First-principles data

| formula | space group | case | method | remark | result |
|---|---|---|---|---|---|
| trigonal Rh₂Al₃ | P3̄m1, #164 | - | DFT (PBEsol) | without LO-TO splitting | highest phonon wavenumber at q = 0 (without LO–TO splitting) 350 cm^-1 |
| rhombohedral NaTaN₂ | R3̄m, #166 | - | DFT (PBEsol) | - | cell volume per atom 11.8 Å3/atom |
| tetragonal Ti₂MoSn | P4/mmm, #123 | - | HSE06 hybrid DFT | - | θD^el 387.9 K |
| Al4Te3SeAt4 | P1 | at 0.5 GPa | rVV10 | without LO-TO splitting | highest phonon wavenumber at q = 0 (without LO–TO splitting) 364 cm^-1 |